We ran r2SCAN+rVV10 on the reaction GaCl3(g) + H* → GaCl2* + HCl(g) (exchange with a surface group; the molecule's Cl atom bonds to the surface group's H atom, and the rest of the molecule stays on the surface) at a surface Al atom on H-covered AlN(0001) (H on three top atoms in four, 1.00 nm² cell) (remark: not checked against measurements; other bonds change too) and found that its energy of reaction between isolated reactants and isolated products is -1.55 eV, its E(adsorbed products) − E(separated reactants), before desorption is -1.87 eV and its E_des (product) is 0.32 eV.
When the reaction Ru(Cp)* → Ru* + (Cp)* on Ru(10-11) is calculated with rev-vdW-DF2 (remark: this method puts whole depositions too far uphill), the ΔrE for separately adsorbed species is -0.21 eV.
When the reaction Mo(PF2)(PF3)2* → Mo(PF2)(PF3)* + PF3* on Mo(110) is calculated with RPBE//rev-vdW-DF2 (remark: this method puts whole depositions too far uphill), the ΔrE for separately adsorbed species is -0.68 eV.
When SiH3I(ads) → SiH3(ads) + I(ads) on Si-terminated TaSi2(10-12) is calculated with optB88-vdW//rev-vdW-DF2 (remark: not checked against measurements; the surface itself rearranges), the ΔrE for separately adsorbed species is -1.39 eV.
When the reaction Ti(N(CH3)2)4* + H* → Ti(N(CH3)2)3* + HN(CH3)2* on Al-terminated γ-TiAl(110) is calculated with RPBE//rev-vdW-DF2 (remark: this method puts whole depositions too far uphill), the ΔrE for separately adsorbed species is -1.06 eV.
When the reaction N-H* + HfCl4 → N-HfCl3* + HCl on (101)-oriented α-cristobalite SiO2 capped with 4.9 NH2 per nm² of surface (1.63 nm² cell) is calculated with HSE06-D3(BJ)//r2SCAN+rVV10 (remark: not checked against measurements; the slab has a lower form; the surface is metastable, as it has a lower form), the ΔE_rxn (separated reactants → adsorbed products) is -0.69 eV, the ΔE, separated reactants → separated products is -0.38 eV and the byproduct desorption energy, E_des is 0.32 eV.
We ran RPBE//rev-vdW-DF2 on the reaction CH3CO* → CH3C* + O* on Rh(111) precovered with 6.0 CH3C per nm² (1.01 nm² cell) (remark: not checked against measurements) and found that its ΔrE for separately adsorbed species is 0.16 eV.
When the reaction [CH3][N]1[Si]2[N]([CH3])[C]12[CH3]* → cyclo[C(CH3)N(CH3)SiN(CH3)]* on Ir(111) is calculated with rev-vdW-DF2 (remark: not checked against measurements), the ΔrE for separately adsorbed species is 0.40 eV.